1. Mg$_4$ZnS$_5$ [R3m], constrained to the Mg$_4$ZnSe$_5$ lattice: GGA-PBEsol single-crystal elastic constant C33 69.97 GPa, single-crystal elastic constant C44 18.57 GPa, isotropic Poisson ratio (VRH) 0.220, longitudinal wave velocity of the polycrystalline aggregate 5.288 km/s, S-wave velocity of the polycrystalline material 3.169 km/s, Debye temperature Θ$_D$ from the average sound velocity 355.2 K
2. TiWRu$_3$Co$_2$Ni [I2$_1$2$_1$2$_1$]: r²SCAN lattice constant a 5.250 angstrom, cell parameter along the b axis 5.251 angstrom, c-axis length 14.81 angstrom, crystal density 11.57 g/cm³, mean nearest-neighbour (NN) spacing 2.566 angstrom, smallest first-neighbour distance of ruthenium 2.572 angstrom
3. MgCl2, sheet: r²SCAN ionisation energy 8.64 eV
4. Sr2Pd3Sb4 [P-4m2]: GGA-PBEsol electronic DOS in a window of about ±0.2 eV centered on the Fermi energy 0.396 states/eV per atom